First-principles data

LAK on r2SCAN geometries gives a Ga atom (bonded to 4 O; to 5 O without the defect; 2.19 Å from the defect) at an O vacancy (charge +2; the missing O was bonded to 2 In, 1 Ga and 1 Zn; nearest metals Ga at 2.2 Å, Zn at 2.4 Å, In at 2.4 Å, In at 3.0 Å and Zn at 3.4 Å) in non-crystalline InGaZnO4 (remark: such values missed their lab check; a learned potential made the glass) a C_Q(⁷¹Ga) of 26.0 MHz.